First-principles data

| Formula | Case | Functional | Bi-N(ring) bond order (Wiberg) | min. Bi–O(aqua) Wiberg bond order (WBO) | Maximum Bi–OH₂ Wiberg bond index |
|---|---|---|---|---|---|
| [Bi(C3H4N2)(H2O)7]3+ cation in aqueous media | dodecahedral, singlet, ligand bound by 1 ring N, protonated at ring N; ligand, in any protonation state: imidazole | ωB97M-V/SMD//B3LYP-D4 with no outer waters | 0.44 | 0.15 | 0.25 |